Task: estimate the r²SCAN result for N_i near the a-Al$_2$O$_3$/a-InGaZnO$_4$ interface (1.1 Å into the amorphous InGaZnO4 from interface 1, bonded to 1 Ga + 2 O at charge +3, bonded to 1 Al + 1 Ga + 1 O + 1 Zn at charge -1) (remark: one site in one model; a lower electronic state wasn't relaxed; the same calculation in HSE06 missed its lab check).
Answer: U_eff (q = +1) 0.42 eV and U_eff (q = 0) 0.52 eV

Task: estimate the TASK result for oxygen vacancy (V_O) close to the interface between amorphous La$_2$O$_3$ and amorphous HfO$_2$ (5.4 Å deep in the a-HfO$_2$ layer measured from interface 1, bonded to 3 Hf) (remark: one site in one model; the carrier is trapped on other atoms nearby; not converged with the cell's size; the same calculation in HSE06 missed its lab check).
Answer: U_eff (q = 0) 0.80 eV

Q: What does r²SCAN give for a Ga vacancy near the interface between HfO$_2$ and GaAs(110) (d = 3.3 Å from interface 2 into GaAs, bottom (110) face of GaAs facing HfO$_2$, 4-fold As coordination) (remark: one site in one model; the defect moves or rebonds away from this site; includes a wider rearrangement of the stack; not converged with the cell's size; the same calculation in HSE06 missed its lab check)?
A: The U_eff (q = +2) is -0.55 eV and the U_eff (q = +1) is 0.89 eV.

Q: What does r²SCAN give for a V_Ge center in the near-interface region of SiO$_2$-on-Si$_{0.5}$Ge$_{0.5}$(001) with Si$_{0.5}$Ge$_{0.5}$ strained in plane to Si (z = 4.9 Å into Si$_{0.5}$Ge$_{0.5}$, with z = 0 at interface 2, site surrounded by 2 Ge and 2 Si nearest neighbours) (remark: one site in one model; not converged with the cell's size; the same calculation in HSE06 missed its lab check)?
A: The U_eff (q = +1) is 0.34 eV and the U_eff (q = 0) is 0.29 eV.

Task: estimate the HISS result for Ga at the Si site near the SiO$_2$-on-Al$_{0.25}$Ga$_{0.75}$N polar-face interfaces (5.8 Å inside the a-SiO$_2$ layer, measured from interface 2 with the N-face (000$\bar{1}$) of Al$_{0.25}$Ga$_{0.75}$N, site bonded to 4 O atoms) (remark: one site in one model; includes a wider rearrangement of the stack; involves a charge at which the stack's own anions bond to each other; the same calculation in HSE06 missed its lab check).
Answer: U_eff (q = 0) -0.14 eV

Q: What does HISS give for H_i near the a-HfO$_2$/a-SiO$_2$ interface (4.0 Å deep in the amorphous HfO$_2$ measured from interface #1, number of bonds: 1 to O for charge +2 e, 3 to Hf for charge -1 e) (remark: one site in one model; the H stays a proton, with its electrons on the stack's own atoms; its depth differs with its charge; the same calculation in HSE06 missed its lab check)?
A: The U_eff (q = 0) is -3.26 eV.

Task: estimate the HISS result for interstitial O$_2$ in low-density a-InGaZnO$_4$ (4.75 g/cm³) (average over sites adjacent to voids) (remark: a learned potential made the glass; not checked against measurements, and a related check on crystals missed).
Answer: effective electron correlation energy (U) 0.63 eV

Task: estimate the HISS result for N on O's site near the interface of amorphous HfO2 on amorphous InGa3Zn2O8 (0.6 Å into the amorphous InGa3Zn2O8 from interface 1, at a site bonded to 1 Ga + 1 Hf + 1 Zn) (remark: one site in one model; includes a wider rearrangement of the stack; not converged with the cell's size; the same calculation in HSE06 missed its lab check).
Answer: U_eff (q = +3) 0.33 eV, U_eff (q = +2) 0.44 eV, U_eff (q = +1) 0.11 eV and U_eff (q = 0) -0.36 eV

Task: estimate the TASK result for an O vacancy near the monoclinic-ZrO$_2$(001)/amorphous-SiO$_2$ interface (4.6 Å deep in the a-SiO$_2$ layer measured from interface 2, bonded to 2 Si) (remark: one site in one model; not converged with the cell's size; the same calculation in HSE06 missed its lab check).
Answer: U_eff (q = +1) -2.55 eV

Q: What does HISS give for a Ga vacancy near the interface of pseudomorphic Al0.5Ga0.5N on GaN(0001) (4.2 Å into the GaN from interface 2, the N face, (000-1), of GaN against Al0.5Ga0.5N, at a site bonded to 4 N) (remark: one site in one model; the defect moves or rebonds away from this site; a broken-symmetry spin state; the same calculation in HSE06 missed its lab check)?
A: The U_eff (q = +2) is -1.10 eV and the U_eff (q = +1) is 0.94 eV.

Task: estimate the HISS result for O_i near the a-HfO$_2$/a-InGaZn$_4$O$_7$ interface (within amorphous HfO$_2$, 0.1 Å off interface 2, attached to 1 O in charge state q = +2, to 2 Hf and 1 In in charge state q = -2) (remark: one site in one model; the defect moves or rebonds away from this site; its depth differs with its charge; the same calculation in HSE06 missed its lab check).
Answer: U_eff (q = 0) 1.21 eV

Q: What does HISS give for N on Si's site near the interface of pseudomorphic Si0.75Ge0.25 on Si(001) (depth 2.4 Å in Si (interface 1), site coordinated by 4 Si) (remark: one site in one model; the same calculation in HSE06 missed its lab check)?
A: The U_eff (q = 0) is 0.76 eV.

Q: What does r²SCAN give for H_i near the SiO$_2$/Si-strained Si$_{0.75}$Ge$_{0.25}$(001) interface (host a-SiO$_2$, depth from interface 1: 0.6 Å, bonded neighbors: 1 Si at q = +1, 1 Si at q = -1) (remark: one site in one model; includes a wider rearrangement of the stack; its rebonding leaves an atom further out short of a bond; the same calculation in HSE06 missed its lab check)?
A: The U_eff (q = 0) is 0.45 eV.

Q: What does HSE give for C on Si's site near the interface of Al2O3 on 4H-SiC(0001) (0.6 Å into the 4H-SiC from interface 2, the C face, (000-1), of 4H-SiC against Al2O3, at a site bonded to 4 C) (remark: one site in one model; includes a wider rearrangement of the stack; this method missed its lab check)?
A: The U_eff (q = +1) is 0.18 eV and the U_eff (q = 0) is -0.34 eV.

Task: estimate the r²SCAN result for a Ge vacancy near the SiO$_2$/relaxed Si$_{0.25}$Ge$_{0.75}$(001) interface (z = 2.1 Å into Si$_{0.25}$Ge$_{0.75}$, with z = 0 at interface 2, site surrounded by 2 Ge and 2 Si nearest neighbours) (remark: one site in one model; not converged with the cell's size; the same calculation in HSE06 missed its lab check).
Answer: U_eff (q = +1) 0.20 eV

Task: estimate the HISS result for an As vacancy in the interfacial region of pseudomorphic In$_{0.5}$Ga$_{0.5}$P on GaAs(001) (7.7-Å depth into GaAs relative to interface 1, bonded to 4 Ga atoms) (remark: one site in one model; the same calculation in HSE06 missed its lab check).
Answer: U_eff (q = +2) -0.20 eV, U_eff (q = +1) 0.93 eV and U_eff (q = 0) -0.07 eV

Q: What does HISS give for an interstitial Ti atom close to the interface between SiO$_2$ and Si(001) (model no. 2) (1.0 Å into the Si from interface 1, bonded to 3 O + 1 Si at charge +2, bonded to 3 O + 1 Si at charge -1) (remark: one site in one model)?
A: The U_eff (q = 0) is -0.97 eV.

Task: estimate the HSE result for N_i near the a-Al$_2$O$_3$/a-InGa$_3$Zn$_2$O$_8$ interface (0.7 Å into the amorphous InGa3Zn2O8 from interface 2, bonded to 1 In + 2 O at charge +3, bonded to 1 Ga + 1 O + 2 Zn at charge -1) (remark: one site in one model; includes a wider rearrangement of the stack; this method missed its lab check).
Answer: U_eff (q = +1) 0.14 eV and U_eff (q = 0) 0.83 eV

Task: estimate the HISS result for the W_Hf defect near the amorphous HfO$_2$/1L WSe$_2$ interface (5.9 Å deep in the a-HfO$_2$ layer measured from interface 1, bonded to 7 O) (remark: one site in one model; not converged with the cell's size; the same calculation in HSE06 missed its lab check).
Answer: U_eff (q = 0) 1.81 eV

Task: estimate the HISS result for In on Hf's site near the interface of amorphous HfO2 on amorphous In3GaZn2O8 (0.0 Å into the amorphous In3GaZn2O8 from interface 1, at a site bonded to 6 O) (remark: one site in one model; involves a charge at which the stack's own anions bond to each other; the same calculation in HSE06 missed its lab check).
Answer: U_eff (q = 0) -0.98 eV

Q: What does HISS give for a Si vacancy near the interface of HfO$_2$/SiO$_2$ on (110)-oriented Si (Si region, 2.8 Å from its upper (110) boundary with SiO$_2$ (interface no. 1), 4 Si in the site's first coordination shell) (remark: one site in one model; includes a wider rearrangement of the stack; the same calculation in HSE06 missed its lab check)?
A: The U_eff (q = 0) is 1.84 eV.

Task: estimate the r²SCAN result for an O vacancy defect near the interface of an amorphous Al$_2$O$_3$ film with a β-Ga$_2$O$_3$($\bar{2}$01) substrate (1.1 Å deep in the a-Al$_2$O$_3$ layer measured from interface 1, bonded to 3 Al) (remark: one site in one model; not converged with the cell's size; a lower structure may be missing; the same calculation in HSE06 missed its lab check).
Answer: U_eff (q = +1) -0.35 eV

Task: estimate the r²SCAN result for an As vacancy in the interfacial region between Al$_2$O$_3$ and the In-terminated InAs(001) substrate (InAs side of interface 1 (upper cation-terminated (001) face, against Al$_2$O$_3$), 2.0 Å deep, coordinated by 4 In) (remark: one site in one model; a nearby site is lower; a lower state of another sort isn't counted; includes a wider rearrangement of the stack; the defect moves or rebonds away from this site; not converged with the cell's size; a charge may be bound only by the small cell; the same calculation in HSE06 missed its lab check).
Answer: U_eff (q = +1) 0.98 eV and U_eff (q = 0) -0.13 eV

Task: estimate the r²SCAN result for oxygen vacancy (V_O) close to the interface between amorphous Y$_2$O$_3$ and amorphous SiO$_2$ (distance to interface 1 = 0.2 Å, in a-SiO$_2$, nearest neighbors 2 × Si, 1 × Y) (remark: one site in one model; not converged with the cell's size; the same calculation in HSE06 missed its lab check).
Answer: U_eff (q = +1) -1.23 eV